Calculated properties

HSE06 on r²SCAN geometries gives an O atom (bonded to 2 In and 2 Zn; 3.50 Å from the defect) at an O vacancy holding one H (charge -1; as H on metal; the missing O was bonded to 2 In, 1 Ga and 1 Zn; nearest metals In at 1.5 Å, In at 1.8 Å, In at 2.6 Å, In at 2.8 Å and Ga at 3.4 Å) in amorphous 2:3:1 indium-gallium-zinc oxide (remark: such values missed their lab check; a learned potential made the glass; metals trap two of the electrons, and in HSE06 such forms are almost never as stable as charge +1; the sign means little, as η is near 1) an electric quadrupole coupling constant C_Q of the O-17 nucleus of 1.47 MHz.
r²SCAN gives an O atom (of a hydroxyl; neighbours Zn at 1.97 Å (which has 4 O), In at 2.28 Å (6 O), In at 2.45 Å (6 O); H at 0.992 Å; 0.99 Å from the defect) at interstitial H (charge -1; as a hydroxyl; nearest metals In at 2.6 Å, Zn at 2.6 Å, In at 2.7 Å, In at 2.8 Å and Zn at 2.9 Å) in amorphous 10:1:1 indium-gallium-zinc oxide (remark: such values missed their lab check; a learned potential made the glass; it may ionize in a larger cell; metals trap two of the electrons, and in HSE06 such forms are almost never as stable as charge +1) an electric quadrupole coupling constant C_Q of the O-17 nucleus of -4.74 MHz and a η_Q of 0.42.
HSE06 on r²SCAN geometries predicts that an O atom (bonded to 1 Ga and 2 Zn; to 3 Zn without the defect; 3.25 Å from the defect) at interstitial H (charge -1; as a hydroxyl; nearest metals Zn at 2.3 Å, Zn at 2.4 Å, Zn at 2.8 Å, Zn at 2.8 Å and In at 2.8 Å) in amorphous 5:1:6 indium-gallium-zinc oxide (remark: such values missed their lab check; a learned potential made the glass; it may ionize in a larger cell; metals trap two of the electrons, and in HSE06 such forms are almost never as stable as charge +1; includes a lasting rearrangement of the glass) has an electric quadrupole coupling constant C_Q of the O-17 nucleus of 4.16 MHz.
HSE06 on r²SCAN geometries gives an O atom (bonded to 2 In and 2 Zn at 2.03 to 2.16 Å) in low-density amorphous InGaZnO4 (5.24 g/cm³) (pristine structure from quench run 2) (remark: such values missed their lab check; a learned potential made the glass; the sign means little, as η is near 1) an electric quadrupole coupling constant C_Q of the O-17 nucleus of 2.28 MHz.
HSE06 on r²SCAN geometries predicts that an O atom (bonded to 2 In and 1 Ga; to 2 In and 1 Zn without the defect; 2.33 Å from the defect) at an O vacancy (charge +2; the missing O was bonded to 1 In and 2 Ga; nearest metals In at 2.1 Å, Ga at 2.6 Å, Ga at 2.7 Å, Zn at 3.2 Å and In at 3.3 Å) in amorphous 2:1:1 indium-gallium-zinc oxide (remark: such values missed their lab check; a learned potential made the glass) has an electric quadrupole coupling constant C_Q of the O-17 nucleus of 6.77 MHz.
r²SCAN predicts that an O atom (bonded to 2 In, 1 Ga and 1 Zn; 3.75 Å from the defect) at interstitial H (charge +1; as a hydroxyl; nearest metals Ga at 2.4 Å, In at 2.6 Å, In at 2.6 Å, Zn at 2.7 Å and Zn at 2.9 Å) in amorphous 1:3:6 indium-gallium-zinc oxide (remark: such values missed their lab check; a learned potential made the glass) has an electric quadrupole coupling constant C_Q of the O-17 nucleus of 5.33 MHz and a η_Q of 0.16.
r²SCAN predicts that an O atom (bonded to 3 Ga; 2.78 Å from the defect) (the higher in coupling of 2 such) at an O vacancy holding one H (charge +1; as H on metal; the missing O was bonded to 2 Ga and 1 Zn; nearest metals Ga at 1.9 Å, Ga at 2.0 Å, Ga at 3.2 Å, Ga at 3.3 Å and Zn at 3.5 Å) in amorphous Ga-Zn-O with Ga:Zn = 5:1 (remark: such values missed their lab check; a learned potential made the glass; the sign means little, as η is near 1) has an electric quadrupole coupling constant C_Q of the O-17 nucleus of 4.62 MHz and a η_Q of 0.98.
HSE06 on r²SCAN geometries predicts that an O atom (bonded to 1 In and 3 Ga; 3.48 Å from the defect) at interstitial H (charge -1; as a hydroxyl; nearest metals Ga at 2.5 Å, In at 2.6 Å, Ga at 2.7 Å, Ga at 3.0 Å and Ga at 3.1 Å) in amorphous In-Ga-O with In:Ga = 1:5 (remark: such values missed their lab check; a learned potential made the glass; metals trap two of the electrons, and in HSE06 such forms are almost never as stable as charge +1) has an electric quadrupole coupling constant C_Q of the O-17 nucleus of -2.79 MHz.
LAK on r²SCAN geometries predicts that an O atom (bonded to 1 Ga and 3 Zn; 2.80 Å from the defect) at an O vacancy (charge +2; the missing O was bonded to 4 Zn; nearest metals Zn at 2.3 Å, Zn at 2.7 Å, Zn at 2.8 Å, Zn at 3.4 Å and Zn at 3.7 Å) in amorphous Ga-Zn oxide (Ga:Zn = 1:5) (remark: such values missed their lab check; a learned potential made the glass) has an electric quadrupole coupling constant C_Q of the O-17 nucleus of 2.68 MHz.
HSE06 on r²SCAN geometries gives an O atom (bonded to 2 Ga and 1 Zn at 1.84 to 2.04 Å) in amorphous 1:1:2 indium-gallium-zinc oxide (pristine structure from quench run 3) (remark: such values missed their lab check; a learned potential made the glass) an electric quadrupole coupling constant C_Q of the O-17 nucleus of 5.27 MHz.
HSE06 on r²SCAN geometries predicts that an O atom (bonded to 1 In, 1 Ga and 1 Zn; to 2 In, 1 Ga and 1 Zn without the defect; 3.60 Å from the defect) at interstitial H (charge -1; as a hydroxyl; nearest metals Zn at 2.6 Å, Ga at 2.6 Å, In at 2.8 Å, Ga at 2.9 Å and Zn at 3.3 Å) in amorphous 3:2:1 indium-gallium-zinc oxide (remark: such values missed their lab check; a learned potential made the glass; metals trap two of the electrons, and in HSE06 such forms are almost never as stable as charge +1; includes a lasting rearrangement of the glass) has an electric quadrupole coupling constant C_Q of the O-17 nucleus of 5.12 MHz.
HSE06 on r²SCAN geometries gives an O atom (bonded to 3 In and 1 Ga; 3.20 Å from the defect) at an O vacancy (charge 0; the missing O was bonded to 1 In and 2 Ga; nearest metals Ga at 1.5 Å, Ga at 1.6 Å, In at 2.3 Å, In at 3.5 Å and Ga at 3.6 Å) in amorphous In-Ga-O with In:Ga = 1:1 (remark: such values missed their lab check; a learned potential made the glass; includes a lasting rearrangement of the glass; the sign means little, as η is near 1) an electric quadrupole coupling constant C_Q of the O-17 nucleus of 2.27 MHz.
r²SCAN gives an O atom (bonded to 3 In and 1 Ga; 3.13 Å from the defect) at interstitial H (charge +1; as a hydroxyl; nearest metals In at 2.6 Å, In at 2.6 Å, In at 2.9 Å, In at 3.2 Å and Ga at 3.4 Å) in amorphous In-Ga oxide (In:Ga = 2:1) (remark: such values missed their lab check; a learned potential made the glass) an electric quadrupole coupling constant C_Q of the O-17 nucleus of 2.38 MHz and a η_Q of 0.58.
HSE06 on r²SCAN geometries gives an O atom (bonded to 1 In and 2 Ga; 3.84 Å from the defect) at interstitial H (charge -1; as H on metal; nearest metals In at 1.8 Å, In at 2.0 Å, Ga at 2.8 Å, In at 3.1 Å and Zn at 3.2 Å) in amorphous 2:2:1 indium-gallium-zinc oxide (remark: such values missed their lab check; a learned potential made the glass; usually not the lowest form at this charge) an electric quadrupole coupling constant C_Q of the O-17 nucleus of 5.19 MHz.
r²SCAN predicts that an O atom (neighbours Zn at 2.05 Å (which has 4 O), In at 2.14 Å (5 O), In at 2.17 Å (6 O), In at 2.27 Å (5 O); 2.54 Å from the defect) at an O vacancy (charge 0; the missing O was bonded to 3 In and 1 Zn; nearest metals In at 1.7 Å, In at 2.1 Å, Zn at 2.4 Å, In at 2.7 Å and Zn at 3.1 Å) in amorphous 4:2:3 indium-gallium-zinc oxide (remark: such values missed their lab check; a learned potential made the glass; it may ionize in a larger cell) has an electric quadrupole coupling constant C_Q of the O-17 nucleus of -2.33 MHz and a η_Q of 0.75.
LAK on r²SCAN geometries predicts that an O atom (bonded to 2 In and 2 Zn at 1.90 to 2.24 Å) in amorphous In-Zn-O with In:Zn = 1:1 (pristine structure from quench run 3) (remark: such values missed their lab check; a learned potential made the glass) has an electric quadrupole coupling constant C_Q of the O-17 nucleus of -1.56 MHz.
r²SCAN with semicore states gives an O atom (bonded to 3 In and 1 Ga at 2.07 to 2.20 Å) in amorphous 4:1:1 indium-gallium-zinc oxide (pristine structure from quench run 2) (remark: such values missed their lab check; a learned potential made the glass) an electric quadrupole coupling constant C_Q of the O-17 nucleus of 2.13 MHz.
r²SCAN predicts that an O atom (of a hydroxyl; neighbours Ga at 1.88 Å (which has 4 O), Zn at 1.98 Å (4 O), Zn at 2.24 Å (5 O); H at 1.003 Å; 1.0 Å from the defect) at interstitial H (charge +1; as a hydroxyl; nearest metals Ga at 2.4 Å, Zn at 2.5 Å, Zn at 2.5 Å, Zn at 2.6 Å and Zn at 2.8 Å) in amorphous Ga-Zn-O with Ga:Zn = 1:2 (remark: such values missed their lab check; a learned potential made the glass; includes a lasting rearrangement of the glass) has an electric quadrupole coupling constant C_Q of the O-17 nucleus of -4.58 MHz and a η_Q of 0.81.
r²SCAN predicts that an O atom (bonded to 2 Ga and 1 Zn at 1.81 to 1.96 Å) in amorphous Ga-Zn-O with Ga:Zn = 2:1 (pristine structure from quench run 1) (remark: such values missed their lab check; a learned potential made the glass) has an electric quadrupole coupling constant C_Q of the O-17 nucleus of 5.21 MHz and a η_Q of 0.81.
r²SCAN predicts that an O atom (neighbours Zn at 1.86 Å (which has 4 O), Zn at 1.90 Å (4 O), In at 2.07 Å (5 O); 3.94 Å from the defect) at an O vacancy holding two H (charge 0; as two H on metals; the missing O was bonded to 1 In, 1 Ga and 2 Zn; nearest metals Zn at 1.9 Å, Ga at 1.9 Å, Zn at 2.2 Å, In at 2.8 Å and Ga at 3.4 Å) in amorphous 3:1:2 indium-gallium-zinc oxide (remark: such values missed their lab check; a learned potential made the glass) has an electric quadrupole coupling constant C_Q of the O-17 nucleus of 6.03 MHz and a η_Q of 0.11.
r²SCAN predicts that an O atom (bonded to 2 Ga and 2 Zn; 2.60 Å from the defect) at an O vacancy (charge 0; the missing O was bonded to 3 Ga; nearest metals Ga at 1.5 Å, Ga at 1.7 Å, Ga at 2.3 Å, Ga at 3.1 Å and Zn at 3.1 Å) in amorphous In-Ga-Zn oxide (In:Ga:Zn = 1:4:1) (remark: such values missed their lab check; a learned potential made the glass) has an electric quadrupole coupling constant C_Q of the O-17 nucleus of 3.15 MHz and a η_Q of 0.25.
HSE06 on r²SCAN geometries predicts that an O atom (bonded to 4 In; 2.67 Å from the defect) at an O vacancy holding one H (charge +1; as H on metal; the missing O was bonded to 3 In and 1 Zn; nearest metals In at 2.0 Å, Zn at 2.5 Å, In at 2.6 Å, In at 2.8 Å and In at 3.0 Å) in amorphous In-Zn-O with In:Zn = 5:1 (remark: such values missed their lab check; a learned potential made the glass) has an electric quadrupole coupling constant C_Q of the O-17 nucleus of -2.55 MHz.
LAK on r²SCAN geometries predicts that an O atom (bonded to 2 In and 2 Zn; to 1 In and 2 Zn without the defect; 2.83 Å from the defect) at an O vacancy holding one H (charge -1; as H on metal; the missing O was bonded to 2 In and 2 Zn; nearest metals In at 2.2 Å, In at 2.2 Å, Zn at 2.5 Å, Zn at 2.9 Å and Zn at 3.0 Å) in amorphous 2:1:2 indium-gallium-zinc oxide (remark: such values missed their lab check; a learned potential made the glass; it may ionize in a larger cell; metals trap two of the electrons, and in HSE06 such forms are almost never as stable as charge +1; includes a lasting rearrangement of the glass) has an electric quadrupole coupling constant C_Q of the O-17 nucleus of -1.72 MHz.
HSE06 on r²SCAN geometries gives an O atom (bonded to 3 In; 2.81 Å from the defect) at interstitial H (charge -1; as H on metal; nearest metals In at 1.8 Å, In at 1.9 Å, Ga at 2.8 Å, Ga at 3.2 Å and In at 3.5 Å) in amorphous In-Ga-O with In:Ga = 3:1 (remark: such values missed their lab check; a learned potential made the glass; usually not the lowest form at this charge) an electric quadrupole coupling constant C_Q of the O-17 nucleus of 5.66 MHz.